formula & case & method & remark & ΔE_sub [eV] \\
\hline
B2 iron monosilicide & Hf at the Fe position, 1 in 16 & optB88-vdW & doubtful: it includes the strain energy of another functional's geometry & 3.18 \\